## Ru3Ta2Zn2 (I4/mmm, #139)
r²SCAN results
ΔH_f: -0.41 eV per atom

## Sr20TiO21 (P-3)
r²SCAN results
ΔH_f: -2.92 eV per atom